When Ir on the In site in c-In2O3 (charge +2, spin 1, on the In site with 6 O at a mean 2.18 Å, about Ci symmetry, nucleus: In with 6 O at 2.12 to 2.28 Å, 3.37 Å from the atom with the most spin, mean of 2 alike) is calculated with HSE06 (remark: the isotropic part lacks core polarization), the isotropic part of the ¹¹⁵In hyperfine interaction is -9.90 MHz and the ¹¹⁵In anisotropic HF coupling A_aniso (A∥ = A_iso + 2A_aniso) is 0.35 MHz.